r2SCAN+rVV10 predicts that GeSSe (P3m1) has a volume of 21 Å³/atom.
MACE-MPA-0 (machine-learned potential) gives ordered Ge0.5Si0.5O2 (C2) (ε_biax = +0.8% in the (001) plane) a volume of 17 Å³/atom.